Simulation summary

Crystal  Symmetry  Case  Functional  Remark  Result
CdBeSeTe  P3m1  (11-20) surface, 12.5 Å film  DFT-PBE  -  average nearest-neighbor distance 2.372 Å; film thickness (nucleus to nucleus) 11.04 Å; shortest interatomic contact 2.141 Å
hexagonal Li3Sb  P63/mmc  (11-20) facet, 4.6-Å-thick slab  DFT (LDA)  -  average nearest-neighbor distance 2.630 Å; film thickness (nucleus to nucleus) 2.726 Å; shortest interatomic contact 2.587 Å
orthorhombic Br2N2NbSc  Pmm2  two-dimensional crystal, 2 monolayers  PBE+D3(BJ)  -  average nearest-neighbor distance 2.259 Å; separation of the outermost nuclei along the surface normal 14.34 Å; mean interlayer spacing ⟨d⟩ 8.568 Å
trigonal Ca2F6Pb  P-3m1  (10-10) facet, 10.3-Å-thick slab  DFT-PBEsol  -  average nearest-neighbor distance 2.272 Å; film thickness (nucleus to nucleus) 9.437 Å; shortest interatomic contact 2.095 Å
tetragonal CoMn2Pd  P4/mmm  (110) facet, 4.1-Å-thick slab  DFT-PBEsol  -  average nearest-neighbor distance 2.436 Å; film thickness (nucleus to nucleus) 2.089 Å; shortest interatomic contact 2.382 Å
monoclinic BiIn2Sb  P21/m  (010) facet, 4.8-Å-thick slab  DFT-PBEsol  -  average nearest-neighbor distance 3.111 Å; film thickness (nucleus to nucleus) 2.882 Å; shortest interatomic contact 3.019 Å
monoclinic O2Zr  P21/c  (010) facet, 5.2-Å-thick slab  DFT (r2SCAN)  -  average nearest-neighbor distance 1.980 Å; film thickness (nucleus to nucleus) 4.157 Å; shortest interatomic contact 1.933 Å
cuprite Cu2O  -  (111) facet, 7.5-Å-thick slab  DFT-PBE  -  average nearest-neighbor distance 1.859 Å; film thickness (nucleus to nucleus) 6.243 Å; shortest interatomic contact 1.840 Å
tetragonal Cl3K2Rb  I4/mmm  (110) facet, 12.7-Å-thick slab  DFT-PBEsol  -  average nearest-neighbor distance 3.126 Å; film thickness (nucleus to nucleus) 9.764 Å; shortest interatomic contact 3.090 Å
tetragonal CaFe2P2  I4/mmm  (101) facet, 10.7-Å-thick slab  DFT-PBE  doubtful  average nearest-neighbor distance 2.333 Å; film thickness (nucleus to nucleus) 9.744 Å; shortest interatomic contact 2.142 Å
tetragonal Ge2Pd2Sr  I4/mmm  (100) facet, 8.7-Å-thick slab  DFT (r2SCAN)  -  average nearest-neighbor distance 2.622 Å; film thickness (nucleus to nucleus) 6.845 Å; shortest interatomic contact 2.460 Å
ε-Cu3Sn  Pmmn  (100) surface, 8.5 Å film  DFT-PBEsol  -  average nearest-neighbor distance 2.600 Å; film thickness (nucleus to nucleus) 6.787 Å; shortest interatomic contact 2.555 Å